PET-OMAD-S (machine-learned potential) predicts that the point defect Pb$_\text{Ga}$ (site 1 of 3) in Sr$_{2}$PtPd$_{3}$Ga$_{4}$ in P-4m2 (site fraction 1/16) has a substitution energy E$_{sub}$ of 0.77 eV.

N12 gives Mo substituting for Zr in Zr3Au2Al in Fd-3m (1 in 12) a substitution energy E$_{sub}$ of 1.29 eV.

HSE06 gives the point defect Cl$_\text{Te}$ in WC-type zirconium monotelluride (site fraction 1/18) a substitution energy E$_{sub}$ of 1.16 eV.

PET-OMat-S (machine-learned potential) gives the point defect Zr$_\text{Ta}$ in potassium tantalate in C2/m (site fraction 1/6) a substitution energy E$_{sub}$ of 0.58 eV.

PBEsol predicts that the point defect Cr$_\text{V}$ in V$_{3}$Te in Pm-3n (site fraction 1/24) has a substitution energy E$_{sub}$ of 0.63 eV.

r2SCAN+D3(BJ) gives the point defect As$_\text{N}$ in Ba$_{4}$N$_{2}$FBr in R-3m (site fraction 1/8) a substitution energy E$_{sub}$ of -0.33 eV.

PET-OMAD-S (machine-learned potential) predicts that I substituting for Se in BaAg2SnS2Se2 in C2 (1 in 8) has a substitution energy E$_{sub}$ of 0.59 eV.

SevenNet-0+D3(BJ) (machine-learned potential) gives the point defect S$_\text{Cl}$ (site 2 of 3) in La$_{2}$H$_{2}$Cl$_{3}$I in P3m1 (site fraction 1/12) a substitution energy E$_{sub}$ of 1.85 eV.

GAM gives Ni substituting for Rh in a sheet of RhAlCl6 (1 in 4) (remark: doubtful: it includes the strain energy of another functional's geometry) a substitution energy E$_{sub}$ of 0.93 eV.

PBEsol gives Sc substituting for Ti in B2 TiCo in Pm-3m (1 in 16) a substitution energy E$_{sub}$ of 0.16 eV.

LDA gives Zn substituting for Ga (next to 4 As) in GaAlAsSb in R3m (1 in 8) (remark: doubtful: it includes the strain energy of another functional's geometry) a substitution energy E$_{sub}$ of 0.44 eV.

AM05 predicts that the point defect W$_\text{Al}$ in B2 ruthenium aluminide in Pm-3m (site fraction 1/16) (remark: doubtful: it includes the strain energy of another functional's geometry) has a substitution energy E$_{sub}$ of 0.26 eV.

r2SCAN predicts that the point defect N$_\text{O}$ (site 6 of 7) in Zn$_{2}$SeMoO$_{7}$ in P2$_{1}$ (site fraction 1/28) has a substitution energy E$_{sub}$ of 4.92 eV.

r2SCAN gives the point defect S$_\text{Cl}$ in Ba$_{2}$H$_{2}$O$_{2}$ClI in P3m1 (site fraction 1/4) a substitution energy E$_{sub}$ of 3.53 eV.

PBEsol predicts that the point defect Ga$_\text{Pt}$ in CoPt$_{3}$ in Pm-3m (site fraction 1/24) has a substitution energy E$_{sub}$ of -1.07 eV.

r2SCAN gives the point defect Zn$_\text{Al}$ (next to 6 Ni) in Pt$_{2}$Ni$_{2}$Cu$_{2}$Al$_{9}$ in P-3m1 (site fraction 1/27) a substitution energy E$_{sub}$ of 0.80 eV.